Computed values

PBEsol (partly with r²SCAN force constants) + T-matrix and Boltzmann transport run on 4H-SiC [P63mc], Nb on C's site, 4H polytype, quasi-cubic (k) C site, charge +2, 1 unpaired electron, Nb relaxed off the site, no free-carrier scattering, 1e20 defects/cm³, averaged over directions (remark: the same calculation in r2SCAN missed its lab check on dopants that give free carriers; the defect's scattering is probably a little low; leaves out scattering by the defect's spin or reorientation; from a small supercell, whose images affect the defect strongly) finished: LTC at 300 K with the defect modelled solely by changes in interatomic force constants = 192 W m-1 K-1